First-principles data

Mg3 Pd4 Ta1 (No. 123) by BLYP (remark: doubtful: it includes the strain energy of another functional's geometry) => energy of formation -0.63 eV/atom